Computed values

rutile TiO2 with 4 Ti replaced by Sc and 2 oxygen vacancies in a supercell of 8 formula units, lowest arrangement found, stress-free, space group P1, the ideal rutile cell's axes a ≤ b, single domain at 0 K and fixed strain by PBEsol (remark: the same calculation in r2SCAN+rVV10 missed its lab check; the rutile cell is probably only metastable; undoped rutile TiO2 comes out much too soft) → large-signal permittivity along a over ±1 MV/cm 27.2, induced polarization P_ind (1 MV/cm, E ∥ a, stiffer sense) 2.31 μC/cm², ESD at 1 MV/cm along a (stiffer bias polarity) 1.15 J/cm³, field-induced polarization along a at 1 MV/cm (softer sense) 2.33 μC/cm², stored energy density at 1 MV/cm along a (softer field polarity) 1.17 J/cm³
rutile-phase TiO2 containing 2 Ga in place of Ti and 1 vacant O site per 8 formula units, lowest arrangement found, (101) film clamped to the lattice of IrO2, space group P1, the ideal rutile cell's axes, single domain at 0 K and fixed strain by LDA (remark: the same calculation in r2SCAN+rVV10 missed its lab check; for one orientation of the dopants; undoped rutile TiO2 comes out much too soft) → out-of-plane dielectric constant between fields of ±1 MV/cm 75.1, out-of-plane ΔP at 1 MV/cm (stiffer polarity) 6.20 μC/cm², electrostatic energy density stored at 1 MV/cm in the dielectrically stiffer direction along the film normal 3.03 J/cm³
periodic stack of TiO2 and ZrO2 (101) layers sharing one rutile lattice, 1 and 1 cation planes in turn, stress-free, space group Pc, the ideal rutile cell's axes, single domain at 0 K and fixed strain by r2SCAN+rVV10 with PBEsol's Born charges and ε∞ (remark: this method missed its lab check; the cell is polar, so this may be a frozen ferroelectric's response; undoped rutile TiO2 comes out much too soft) → finite-field dielectric constant along the stacking direction between ±1 MV/cm 61.4, polarization induced by 1 MV/cm (normal to the layers, in the stiffer sense) 5.32 μC/cm², energy density stored at 1 MV/cm (normal to the layers, in the stiffer sense) 2.63 J/cm³, polarization induced by 1 MV/cm (normal to the layers, in the softer sense) 5.37 μC/cm², energy density stored at 1 MV/cm (normal to the layers, in the softer sense) 2.67 J/cm³
anatase TiO2 with 4 Al for Ti and 2 O vacancies in 12 formula units, lowest arrangement found, stress-free, space group C2/c, the ideal anatase cell's axes a ≤ b, single domain at 0 K and fixed strain by PBEsol (remark: the same calculation in r2SCAN+rVV10 missed its lab check) → relative permittivity ε_r in the b direction from the D–E chord between ±1 MV/cm 19.7, induced polarisation along the b axis at 1 MV/cm 1.66 μC/cm², energy storage density at 1 MV/cm along b 0.83 J/cm³
Be-alloyed rock-salt MgO containing 4 Be in place of Mg per 16 formula units, one quasi-random cell, (111) film at -1% biaxial strain, space group P1, pseudocubic axes a ≤ b ≤ c, single domain at 0 K and fixed strain by LDA (remark: not checked against measurements; for one orientation of the dopants; r2SCAN+rVV10 misses the rise in permittivity seen in real (Be,Mg)O films) → out-of-plane dielectric constant between fields of ±1 MV/cm 9.05, electric-field-induced polarisation normal to the film plane at 1 MV/cm 0.71 μC/cm², ESD (1 MV/cm, field normal to film) 0.36 J/cm³
anatase TiO2 with 2 Ta for Ti and 2 N for O in 8 formula units, lowest arrangement found, stress-free, space group P2221, the ideal anatase cell's axes a ≤ b, single domain at 0 K and fixed strain by PBEsol (remark: the same calculation in r2SCAN+rVV10 missed its lab check) → relative permittivity ε_r in the b direction from the D–E chord between ±1 MV/cm 66.2, induced polarisation along the b axis at 1 MV/cm 5.77 μC/cm², energy storage density at 1 MV/cm along b 2.85 J/cm³
anatase TiO2 supercell of 8 formula units with 1 Ga and 1 V substituting for Ti, lowest arrangement found, stress-free, space group P-42m, the ideal anatase cell's axes a ≤ b, single domain at 0 K and fixed strain by LDA (remark: the same calculation in r2SCAN+rVV10 missed its lab check) → relative permittivity ε_r in the b direction from the D–E chord between ±1 MV/cm 50.0, induced polarisation along the b axis at 1 MV/cm 4.33 μC/cm², energy storage density at 1 MV/cm along b 2.16 J/cm³
anatase TiO2:Zr (2 Zr_Ti per 8 f.u.), one quasi-random cell, stress-free, space group P-1, the ideal anatase cell's axes a ≤ b, single domain at 0 K and fixed strain by PBEsol (remark: the same calculation in r2SCAN+rVV10 missed its lab check; seems to include a switch that may be irreversible) → large-signal permittivity along a over ±1 MV/cm 105, polarization change ΔP along a under an applied field of 1 MV/cm 9.19 μC/cm², energy storage density at 1 MV/cm along the a axis 4.21 J/cm³
Y/Nb-substituted CaTiO3 in the perovskite structure (1 Ti-site Y and 1 Ti-site Nb per 8 f.u.), lowest arrangement found, stress-free, space group P1, pseudocubic axes a ≤ b ≤ c, single domain at 0 K and fixed strain by PBEsol (remark: the same calculation in r2SCAN+rVV10 missed its lab check; seems to include a switch that may be irreversible; the cell is polar, so this may be a frozen ferroelectric's response; r2SCAN+rVV10 overestimates undoped CaTiO3's permittivity) → large-signal permittivity along a over ±1 MV/cm 167, induced polarization P_ind (1 MV/cm, E ∥ a, stiffer sense) 8.16 μC/cm², ESD at 1 MV/cm along a (stiffer bias polarity) 3.32 J/cm³, field-induced polarization along a at 1 MV/cm (softer sense) 21.23 μC/cm², stored energy density at 1 MV/cm along a (softer field polarity) 9.35 J/cm³
periodic stack of TiO2 and GeO2 (001) layers sharing one rutile lattice, 1 and 1 cation planes in turn, stress-free, space group Cmmm, the ideal rutile cell's axes a ≤ b, single domain at 0 K and fixed strain by r2SCAN+rVV10 with PBEsol's Born charges and ε∞ (remark: this method missed its lab check; undoped rutile TiO2 comes out much too soft) → finite-field dielectric constant along the stacking direction between ±1 MV/cm 93.8, P(1 MV/cm) − P(0) normal to the layers 8.22 μC/cm², W_st (1 MV/cm, E ⊥ layers) 3.97 J/cm³
anatase TiO2:Sc,F (1 Sc replacing Ti, 1 F replacing O, 8-formula-unit cell), lowest arrangement found, stress-free, space group Cmm2, the ideal anatase cell's axes a ≤ b, single domain at 0 K and fixed strain by r2SCAN+rVV10 with PBEsol's Born charges and ε∞ (remark: this method missed its lab check) → relative permittivity ε_r in the b direction from the D–E chord between ±1 MV/cm 66.3, induced polarisation along the b axis at 1 MV/cm 5.78 μC/cm², energy storage density at 1 MV/cm along b 2.85 J/cm³
(Nd, Ta) co-doped rutile TiO2 with 1 Nd and 1 Ta on Ti sites in 8 formula units, lowest arrangement found, stress-free, space group P1, the ideal rutile cell's axes a ≤ b, single domain at 0 K and fixed strain by PBEsol (remark: the same calculation in r2SCAN+rVV10 missed its lab check; functionals give different forms of the rutile cell; the cell is polar, so this may be a frozen ferroelectric's response; undoped rutile TiO2 comes out much too soft) → ΔD/(ε_0 ΔE) along c between E = ±1 MV/cm 49.2, field-induced polarization at 1 MV/cm along c (stiffer field polarity) 4.10 μC/cm², U_stored (1 MV/cm, E ∥ c, stiffer polarity) 2.03 J/cm³, field-induced polarisation along c at 1 MV/cm, softer sense 4.43 μC/cm², energy storage density at 1 MV/cm in the softer direction along the c axis 2.25 J/cm³